Na2MnSiO4 (space group Pc); derived from displacements and Berry phases for the dielectric response (r2SCAN); mean frequency of the polar vibrations 293 cm⁻¹
Al2 Ge1 Mg1 N4 (space group Pmn2₁, No. 31), temperature: 300; Boltzmann equation in r2SCAN; mean lattice thermal conductivity at 300 K by the Boltzmann equation in r2SCAN 89.87 W/(m K); lattice thermal conductivity in its worst direction at 300 K by the Boltzmann equation in r2SCAN 82.98 W/(m K); ratio of the best direction's lattice thermal conductivity to the worst's at 300 K by the Boltzmann equation in r2SCAN 1.13; mean width of the phonons, as a share of their frequency, at 300 K by the Boltzmann equation in r2SCAN 0.29 %; share of the lattice thermal conductivity that is tunnelling between modes at 300 K by the Boltzmann equation in r2SCAN 0.23 %
Co7 Si6 Zr4 (space group Im-3m, No. 229); DFT-r2SCAN; volume 13.4 Å³ per atom
Co3 Fe3 Si2 (space group R3m, No. 160); DFT-r2SCAN; least plasma energy over polarisations 4.84 eV; ratio of the second-greatest to the greatest of the three principal plasma energies 1; share of sunlight that a flat surface absorbs 43 %; transmittance of daylight through a film 10 nm thick 14 %; plasmonic quality −ε1/ε2 at 633 nm 0.00; reflectance at 633 nm 54 %
F2 O2 P1 Rb1(210) surface (space group Pnma, No. 62); DFT-PBEsol; surface energy 0.09 J/m²
Al5 As3 Se3 (space group Pmm2, No. 25); an optimally tuned hybrid with spin-orbit coupling; computed band gap 2.64 eV
cubic Nb₃Sn; r2SCAN, from the Fermi surface; mean plasma frequency 3.62 eV
Cr1 Ir1 O4 (space group Cmmm, No. 65); DFT-r2SCAN; bulk modulus 257 GPa
Au1 Bi2 (space group Pa-3, No. 205); r2SCAN+rVV10; shear modulus 20 GPa; Young's modulus 54 GPa
Mg2Hg2TeSe3 (space group C2), gap: HSE06, wavelength: 1064, thickness: 500; r2SCAN with independent particles and HSE06's gap, at 1064 nm; refractive index at 1064 nm, if that lies below the direct gap 2.661; birefringence at 1064 nm, if that lies below the direct gap 0.011
Zr2TiC3 (space group P-3m1); r2SCAN, for the best-conducting or the mean polarisation (remark: above a zero of ε1 at 0.89 eV that is too damped to count); energy of the lowest plasmon for the best-conducting or the mean polarisation 16.79 eV
Co3 Tl1 Zr3 (space group Cmcm, No. 63); DFT-PBEsol; computed band gap 0.00 eV